Calculated properties

With r2SCAN-D4//ωB97X-D3(BJ), we obtain for the ligand redistribution MoO2Cl2(g) + GeH4(g) → MoH(O)2Cl(g) + GeH3Cl(g) (remark: not checked against measurements) an activation enthalpy at 298 K relative to the separated reactants on the singlet surface of 120.2 kJ/mol.
With ωB97M-V//ωB97X-D3(BJ), we obtain for the ligand redistribution HfF4(g) + SiH2I2(g) → HfF3I(g) + SiH2FI(g) (remark: not checked against measurements) an activation enthalpy at 298 K relative to the separated reactants on the singlet surface of 31.0 kJ/mol.
With PW6B95-D3(BJ)//ωB97X-D3(BJ), we obtain for the gas-phase conversion of RuH(O)F3 to RuH2(O)F2 via protonolysis by H2 with release of HF (remark: the same calculation in ωB97M-V missed its lab check on activation energies; a species has a lower, rearranged form) an activation enthalpy at 298 K relative to the separated reactants on the singlet surface of 105.5 kJ/mol.
Calculations on the gas-phase ligand exchange RuF5 + GeH4 → RuHF4 + GeH3F with CCSD(T)//ωB97X-D3(BJ) (remark: not checked against measurements; its basis overbinds saddles with such heavy atoms, so the barrier is probably too low) yield an enthalpy change from separated reactants to the quartet-path TS at 298 K of -44.4 kJ/mol.
Calculations on the gas-phase ligand exchange WOCl4 + CH3CH(CH3)OH → WO(CH3CH(CH3)O)Cl3 + HCl with r2SCAN-D4//ωB97X-D3(BJ) (remark: the same calculation in ωB97M-V missed its lab check on activation energies) yield an activation enthalpy at 298 K relative to the separated reactants on the singlet surface of -23.1 kJ/mol.
With PBE0-D3(BJ)//ωB97X-D3(BJ), we obtain for the gas-phase protolysis Ir(CH2CHCHCH2)Cp + HCl → Ir(CH2CHCHCH2)Cl + CpH (remark: the same calculation in ωB97M-V missed its lab check on activation energies; the saddle lies below the separated products) an activation enthalpy at 298 K relative to the separated reactants on the singlet surface of 100.5 kJ/mol.
Calculations on the gas-phase protolysis Sc(MeCp)3 + N2H4 → Sc(NH2NH)(MeCp)2 + MeCpH (MeCpH: 1-methylcyclopentadiene) with PBE0-D3(BJ)//ωB97X-D3(BJ) (remark: the same calculation in ωB97M-V missed its lab check on activation energies) yield an activation enthalpy at 298 K relative to the separated reactants on the singlet surface of 7.9 kJ/mol.
With ωB97M-V//ωB97X-D3(BJ), we obtain for the oxidative addition Ru(CO)3(g) + HF(g) → RuHF(CO)3(g) (remark: this method missed its lab check on activation energies) an activation enthalpy at 298 K relative to the separated reactants on the singlet surface of -17.0 kJ/mol.
Calculations on TiBr4 + GeH2 → Ti(GeH2Br)Br3 (insertion, gas phase) with PBE0-D3(BJ)//ωB97X-D3(BJ) (remark: the same calculation in ωB97M-V missed its lab check on activation energies) yield an activation enthalpy at 298 K relative to the separated reactants on the singlet surface of -34.4 kJ/mol.
With PBE0-D3(BJ)//ωB97X-D3(BJ), we obtain for the gas-phase abstraction Rh(MeCp)(chd) + H → Rh(cyclo[CH2CHCHCHCHCH])(MeCp) + H2 (chd: 1,3-cyclohexadiene) (remark: the same calculation in ωB97M-V missed its lab check on activation energies) an activation enthalpy at 298 K relative to the separated reactants on the doublet surface of -4.4 kJ/mol.
With ωB97M-V//ωB97X-D3(BJ), we obtain for the gas-phase protolysis Co(EtCp)2 + HCl → Co(EtCp)Cl + EtCpH (EtCpH: 1-ethylcyclopentadiene) (remark: this method missed its lab check on activation energies; part of the path wasn't followed, so the barrier may be higher) an enthalpy change from separated reactants to the quartet-path TS at 298 K of 51.7 kJ/mol.
With PW6B95-D3(BJ)//ωB97X-D3(BJ), we obtain for the gas-phase protolysis Zn(C2H5)2 + H2O2 → Zn(C2H5)(OOH) + C2H6 (remark: the same calculation in ωB97M-V missed its lab check on activation energies) an activation enthalpy at 298 K relative to the separated reactants on the singlet surface of 51.6 kJ/mol.
With ωB97M-V//ωB97X-D3(BJ), we obtain for the gas-phase protolysis Ti(N(CH3)2)3Cp + CH3OH → Ti(N(CH3)2)2(CH3O)Cp + HN(CH3)2 (remark: this method missed its lab check on activation energies) an activation enthalpy at 298 K relative to the separated reactants on the singlet surface of 14.7 kJ/mol.
With r2SCAN-D4//ωB97X-D3(BJ), we obtain for the gas-phase ligand exchange Pt(MeCp)(CH3)3 + TiCl4 → Pt(MeCp)(CH3)2Cl + Ti(CH3)Cl3 (remark: not checked against measurements) an activation enthalpy at 298 K relative to the separated reactants on the singlet surface of 164.1 kJ/mol.
With r2SCAN-D4//ωB97X-D3(BJ), we obtain for the gas-phase ligand exchange TaH3Cp2 + AlCl3 → TaH2Cp2Cl + AlHCl2 (remark: not checked against measurements; the saddle lies below the separated products) an activation enthalpy at 298 K relative to the separated reactants on the singlet surface of 3.0 kJ/mol.
With PW6B95-D3(BJ)//ωB97X-D3(BJ), we obtain for the ligand redistribution AlH(CH3)2(g) + SiH4(g) → AlH2(CH3)(g) + SiH3CH3(g) (remark: not checked against measurements) an activation enthalpy at 298 K relative to the separated reactants on the singlet surface of 80.6 kJ/mol.
With r2SCAN-D4//ωB97X-D3(BJ), we obtain for the gas-phase conversion of GaH(C2H5)2 to GaH2(C2H5) via protonolysis by H2 with release of C2H6 (remark: the same calculation in ωB97M-V missed its lab check on activation energies) an activation enthalpy at 298 K relative to the separated reactants on the singlet surface of 104.8 kJ/mol.
Calculations on the gas-phase protolysis Sc(Me-amd)Cp2 + HCOOH → Sc(Me-amd)(HCOO)Cp + CpH (Me-amd: N,N'-dimethylacetamidinate) with r2SCAN-D4//ωB97X-D3(BJ) (remark: the same calculation in ωB97M-V missed its lab check on activation energies) yield an activation enthalpy at 298 K relative to the separated reactants on the singlet surface of -0.9 kJ/mol.
Calculations on the gas-phase abstraction Cu(Me-amd) + NH2 → Cu(CH3NC(CH3)NCH2) + NH3 (Me-amd: N,N'-dimethylacetamidinate) with PW6B95-D3(BJ)//ωB97X-D3(BJ) (remark: the same calculation in ωB97M-V missed its lab check on activation energies; the saddle lies below the separated products) yield an activation enthalpy at 298 K relative to the separated reactants on the doublet surface of -130.9 kJ/mol.
With PBE0-D3(BJ)//ωB97X-D3(BJ), we obtain for the gas-phase ligand exchange AlF3 + Si(CH3)3(N(CH3)2) → Al(N(CH3)2)F2 + SiF(CH3)3 (remark: not checked against measurements; the saddle lies below the separated products) an activation enthalpy at 298 K relative to the separated reactants on the singlet surface of -53.0 kJ/mol.
With r2SCAN-D4//ωB97X-D3(BJ), we obtain for the gas-phase conversion of W(OH)3Cl3 to W(OH)4Cl2 via protonolysis by H2O with release of HCl (remark: the same calculation in ωB97M-V missed its lab check on activation energies; a lower saddle may exist) an activation enthalpy at 298 K relative to the separated reactants on the singlet surface of 38.6 kJ/mol.
With ωB97M-V//ωB97X-D3(BJ), we obtain for the gas-phase protolysis Sc(MeCp)3 + HCOOH → Sc(HCOO)(MeCp)2 + MeCpH (MeCpH: 1-methylcyclopentadiene) (remark: this method missed its lab check on activation energies) an activation enthalpy at 298 K relative to the separated reactants on the singlet surface of -47.8 kJ/mol.
Calculations on the gas-phase conversion of TiBr2Cl2 to TiBrCl3 via protonolysis by HCl with release of HBr with r2SCAN-D4//ωB97X-D3(BJ) (remark: the same calculation in ωB97M-V missed its lab check on activation energies) yield an activation enthalpy at 298 K relative to the separated reactants on the singlet surface of 38.8 kJ/mol.
With ωB97M-V//ωB97X-D3(BJ), we obtain for the gas-phase protolysis ZrCl2F2 + HF → ZrClF3 + HCl (remark: this method missed its lab check on activation energies) an activation enthalpy at 298 K relative to the separated reactants on the singlet surface of -9.8 kJ/mol.
With CCSD(T)//ωB97X-D3(BJ), we obtain for the oxidative addition RhCl3(g) + HF(g) → RhHCl3F(g) (remark: the same calculation in ωB97M-V missed its lab check on activation energies; a ground state's spin is unsure; part of the path wasn't followed, so the barrier may be higher; its basis overbinds saddles with such heavy atoms, so the barrier is probably too low) a H(TS) − H(separated reactants) at 298 K on the triplet (S = 1) surface of 170.5 kJ/mol.
With PBE0-D3(BJ)//ωB97X-D3(BJ), we obtain for the gas-phase ligand exchange Co(tmeda)Cl2 + SiH2I2 → Co(tmeda)ClI + SiH2ClI (tmeda: tetramethylethylenediamine) (remark: not checked against measurements) an enthalpy change from separated reactants to the quartet-path TS at 298 K of 37.1 kJ/mol.
Calculations on the gas-phase conversion of AlHCl2 to AlH2Cl via protonolysis by H2 with release of HCl with r2SCAN-D4//ωB97X-D3(BJ) (remark: the same calculation in ωB97M-V missed its lab check on activation energies; the saddle lies below the separated products) yield an activation enthalpy at 298 K relative to the separated reactants on the singlet surface of 125.9 kJ/mol.
Calculations on the silyl-transfer reaction RuCl4 + SiHCl3 → Ru(SiCl3)Cl3 + HCl in the gas phase with PW6B95-D3(BJ)//ωB97X-D3(BJ) (remark: not checked against measurements; a ground state's spin is unsure) yield an activation enthalpy at 298 K relative to the separated reactants on the singlet surface of 94.3 kJ/mol.
Calculations on the gas-phase oxygen transfer IrCl3 + N2O → IrOCl3 + N2 with ωB97M-V//ωB97X-D3(BJ) (remark: this method missed its lab check on activation energies; strong spin-orbit coupling is left out; a far lower saddle may exist) yield an activation enthalpy at 298 K relative to the separated reactants on the singlet surface of 76.6 kJ/mol.
Calculations on the gas-phase conversion of WOF4 to WO(CH3S)F3 via protonolysis by CH3SH with release of HF with r2SCAN-D4//ωB97X-D3(BJ) (remark: the same calculation in ωB97M-V missed its lab check on activation energies; the saddle lies below the separated products) yield an activation enthalpy at 298 K relative to the separated reactants on the singlet surface of 27.0 kJ/mol.
Calculations on the gas-phase protolysis Ni(Me-amd)2 + HCOOH → Ni(Me-amd)(HCOO) + HMe-amd (HMe-amd: N,N'-dimethylacetamidine, Me-amd: N,N'-dimethylacetamidinate) with PBE0-D3(BJ)//ωB97X-D3(BJ) (remark: the same calculation in ωB97M-V missed its lab check on activation energies; the saddle lies below the separated products; spin-contaminated) yield an activation enthalpy at 298 K relative to the separated reactants on the singlet surface of -46.6 kJ/mol.
Calculations on the gas-phase abstraction Ru(cod)(CO)3 + NH2 → Ru(cyclo[CH2CH2CHCHCH2CHCHCH])(CO)3 + NH3 (cod: 1,5-cyclooctadiene) with PW6B95-D3(BJ)//ωB97X-D3(BJ) (remark: the same calculation in ωB97M-V missed its lab check on activation energies) yield an activation enthalpy at 298 K relative to the separated reactants on the doublet surface of 0.2 kJ/mol.